First-principles data

reaction Ti(N(CH3)2)2(NH2)Cl* → Ti(N(CH3)2)2(NH2)* + Cl* on N/Ti-terminated TiN(100) by optB88-vdW//rev-vdW-DF2 (remark: the same calculation in rev-vdW-DF2 missed its lab check; the top lies below the separated reactants or products) → reaction barrier measured from the adsorbed reactant 1.07 eV
amorphous In-Ga-Zn oxide (In:Ga:Zn = 2:3:1), Ga atom (bonded to 4 O; 3.01 Å from the defect) at an O vacancy holding two H (charge +2; as one H on metal and a hydroxyl; the missing O was bonded to 2 In, 1 Ga and 1 Zn; nearest metals Ga at 1.8 Å, In at 2.2 Å, Zn at 2.5 Å, In at 2.5 Å and In at 3.6 Å) by DFT-r2SCAN (remark: such values missed their lab check; a learned potential made the glass; the sign means little, as η is near 1) → ⁷¹Ga NMR quadrupolar coupling parameter C_Q 10.8 MHz, electric field gradient asymmetry parameter 0.98
substrate-free HfO₂ film with a thickness of 6 cation layers, cut parallel to the (010) plane of the polar Pca21 crystal, P ∥ c, 2 H₂O(ads) per face, 26 Å² cell by r2SCAN+rVV10 (remark: not checked against measurements) → bulk-normalized polar displacement at the slab center (component along the bulk polarization) 106 %, magnitude of the in-plane cation–anion polar displacement at the film center 0.306 Å, absolute out-of-plane polar displacement of the cations with respect to the anions at mid-film 0.000 Å
an isolated pair of neutral O and W atoms, lowest electronic state found, classical scattering by the repulsive part of the potential, W striking O at rest, by laboratory energy by scalar-relativistic r2SCAN (remark: not checked against measurements) → −(1/N)(dE/dx)_n at E = 1249 eV 500 eV Å², −(1/N)(dE/dx)_n at E = 3747 eV 951 eV Å², −(1/N)(dE/dx)_n at E = 12491 eV 1680 eV Å², −(1/N)(dE/dx)_n at E = 37472 eV 2460 eV Å²
reactant complex of the gas-phase protolysis TiCpCl3 + HCOOH → Ti(HCOO)CpCl2 + HCl, singlet state by r2SCAN-D4//ωB97X-D3(BJ) (remark: not checked against measurements) → enthalpy relative to the separated reactants at 298 K -28.1 kJ/mol
loss of one H atom from adsorbed CH₃ to the W(110) surface, leaving CH₂* and H* by harmonic transition-state theory on rev-vdW-DF2 (remark: this method missed its lab check on barriers) → base-10 logarithm of the forward reaction rate constant in s⁻¹ at 200 °C 8.5, base-10 logarithm of the forward reaction rate constant in s⁻¹ at 300 °C 9.3, base-10 logarithm of the forward reaction rate constant in s⁻¹ at 400 °C 10.0, log10 of the reverse rate constant in s⁻¹ at 300 °C, per site at unit coverages 4.5
second reaction intermediate of Ge-O bond breaking in the wet etching of GeO₂ by aqueous OH⁻ (cluster model GeCl(OH)₂-OGeH₃), 3 further explicit waters, etchant at 1 mol/L, associative path; at this point: adduct by B3LYP-D4/C-PCM → length of the Ge–O bond to the leaving group 2.016 Å
gas-phase dissociative electron attachment e⁻ + Ti(NMe2)2 → Ti(NMe2)⁻ + NMe2 by B2GP-PLYP-D3(BJ)//ωB97X-D3(BJ) (remark: not checked against measurements) → thermochemical threshold at 0 K 2.93 eV
polar orthorhombic (Pca21) HfO₂ with Y on 6.25% of the cation sites and compensating vacancies on 1.56% of the O sites, zero stress, single Hf₃₀Y₂O₆₃ SQS, homogeneous polarization switching via Pbcm, O ions crossing the cation planes by DFT-r2SCAN (remark: not checked against measurements) → barrier height for polarization switching 176.0 meV per formula unit, energy of the switched state relative to the initial state, with the dopant sites unchanged 3.3 meV per formula unit, half of the polarisation reversal 2P_s along the c-axis 68.5 μC cm⁻²
gas-phase reaction Al(CH3CH(CH2)CH3)Cl2 → Al(CH3CH(CH2)CH3)Cl + Cl by a collision-limit estimate on PBE0-D3(BJ) with Lindemann falloff (remark: not checked against measurements) → upper-limit log10 k (k in s⁻¹) at 300 °C with 100 Pa of N₂ as bath gas -27.3
Ta (tantalum) (Im-3m), Pᵢ by DFT-PBEsol (remark: not checked against measurements) → formation energy relative to the most stable P site 0.88 eV
the aqueous cleavage of the Si-O bond of Si(OSiH3)2(OH)-OSiH3 (a cluster model of SiO2) by HF with acetic acid, 3 further explicit waters, etchant at 1 mol/L, its parts already together, associative path by ωB97M-V/C-PCM//B3LYP-D4 (remark: this method missed its lab check) → ΔG‡ at 25 °C (maximum rise in G from the reactants or any prior minimum) 59.7 kJ/mol, per-bond log10 TST rate (rate in s⁻¹) for 1 M preassociated etchant at T = 25 °C 2.3
loss of one O atom from adsorbed CH₃CO to the Ir(211) surface, leaving CH₃C* and O* by rev-vdW-DF2 (remark: this method missed its lab check) → reaction barrier measured from the adsorbed reactant 1.24 eV
silicon dangling bond with two N neighbors and one O neighbor, near the interface between Si(001) and Si₄O₅N₂, 4.1 Å into the amorphous Si4O5N2 from interface 1, total charge 0, reaction: Si-Cl + H2O → Si-OH + HCl by r2SCAN + transition-state theory with a kT/h prefactor (remark: one path at one site in one model; an end point may not be fully relaxed; the path dips below its start; not checked against measurements) → log10 kf (kf in s⁻¹, ZPE-corrected) at 125 °C 4.3, log10 kf (kf in s⁻¹, ZPE-corrected) at 400 °C 8.1
a-InZnO (In:Zn = 1:3), Zn atom (bonded to 4 O; 3.25 Å from the defect) at interstitial H (charge -1; as H on metal; nearest metals Zn at 1.7 Å, In at 1.9 Å, Zn at 2.6 Å, Zn at 2.8 Å and Zn at 3.2 Å) by LAK on r2SCAN geometries (remark: such values missed their lab check; a learned potential made the glass; usually not the lowest form at this charge) → ⁶⁷Zn NMR quadrupolar coupling parameter C_Q -18.6 MHz
Si (silicon) (Fd-3m), compressive loading in the [100] direction, uniaxial stress state by DFT-r2SCAN → transverse strain along [010] at 24% compressive strain 9.2 %, transverse strain along [010] at 26% compressive strain 10.1 %